According to DFT (PBE), a Pt2BeB2(1 0 3) slab (I4/mmm, #139) has a γ_surf of 1.07 J/m2.
At the optB86b-vdW level, ZrCl (P-3m1, #164) shows a ΔEf of -1.42 eV per atom. As measured, ZrCl (R-3m) has a formation enthalpy of -63 kcal/mol (single crystal, 298.15 K).
According to r2SCAN+rVV10, a Nb3Rh2Bi2(0 0 1) slab (P4/mmm, #123) has an electron work function of 3.96 eV.
At the r2SCAN+rVV10 level, BaInSiH (P3m1, #156) shows a magnetic moment per atom of 0.00 μ_B/atom.
According to r2SCAN meta-GGA, BaSrPtHg (F-43m, #216) has a theoretical density of 8.73 g/cm3, an energy above the convex hull of competing phases of 124 meV/atom, an E_coh per atom of 3.12 eV per atom and a DOS at the Fermi level of 0.68 per eV per atom.
At the r2SCAN meta-GGA level, La2Ru2Ge (Immm) shows a theoretical density of 8.45 g/cm3, an energy above the convex hull of competing phases of 121 meV/atom, an E_coh per atom of 5.29 eV per atom and a DOS at the Fermi level of 0.85 per eV per atom.
According to r2SCAN meta-GGA, TbIn(PO4)2 (I-4m2, #119) (remark: 4f levels left out) has a computed band gap Eg of 4.08 eV.
According to DFT (PBE), K2Au (I4/mcm, #140) has a theoretical density of 3.63 g/cm3, an energy above the convex hull of competing phases of -16 meV/atom, an E_coh per atom of 1.80 eV per atom and a DOS at the Fermi level of 0.43 per eV per atom.
At the r2SCAN+rVV10 level, a BaCdO2(0 0 1) slab (Pnma, #62) shows a γ_surf of 1.11 J/m2.
At the r2SCAN+rVV10 level, Mo2N3 (P-3m1, #164) shows a cell volume per atom of 9.6 Å³ per atom.
According to G₀W₀@r2SCAN, BiInF8 (P6222, #180) has a computed Eg^G₀W₀ of 5.63 eV.
According to VASP (PBEsol), As-doped ZnTe (10^17.9 cm⁻³) grown at 1000 °C with an anion share of 0 has a log10 of the hole concentration in cm⁻³ of 18.22, a log10 of the compensating charge density in cm⁻³ of 15.01, a solid solubility as log10(atoms/cm³) of 20.51 and a μ − μ_sat of -1.21 eV.
At the r2SCAN meta-GGA level, SrRu6P4 (P-6m2, #187) shows a magnetic moment per atom of 0.00 μ_B/atom.
According to DFT (PBE), the (0001) surface of LiIr3 (P-6m2) has a γ_surf of 1.35 J/m2.
According to r2SCAN+rVV10, BaCa2Te3 (I4/mmm, #139) has a ΔEf of -1.92 eV per atom.
At the r2SCAN meta-GGA level, the (001) surface of DyLuS3 (Pnma) shows a γ_surf of 0.87 J/m2.
At the r2SCAN+rVV10, averaged at 300 K level, GaOCl (Pca21, #29) shows an average hole effective mass of 2.99 mₑ.
According to r2SCAN+rVV10, an Y2Ni2Pb(1 1 1) slab (Cmmm, #65) (non-spin-polarized) has a γ_surf of 1.32 J/m2.
According to HSE06 hybrid DFT, Hf2N2Te (Immm) has a computed band gap Eg of 1.57 eV.
At the VASP (RPBE) level, the Ag3Pd/Pd/Re(0001) surface (T = 150 °C) shows an energy of the most favorable exchange with the second layer of 0.75 eV, an energy of CO adsorption of -0.916 eV, a ν(M–CO) of atop CO of 412 cm⁻¹ and an atop CO C-O stretch of 2041 cm⁻¹.
At the r2SCAN meta-GGA level, ScW2B6 (P6/mmm) shows a magnetic moment per atom of 0.00 μ_B/atom.
According to HSE06 hybrid DFT, CuBSeS (Cc, #9) has a computed minimum direct band gap of 2.37 eV.
At the r2SCAN meta-GGA level, the (001) surface of Pt5AgP (P4/mmm) shows a γ_surf of 1.21 J/m2.
At the VASP (PBEsol with hybrid band edges) level, 900 °C-grown WS2 + 5% MoS2 alloy (anion share 0.7, Nb dopant at 10^20.6 atoms/cm³) shows a log10 of the hole concentration in cm⁻³ of 20.60 and a μ − μ_sat of 0.219 eV.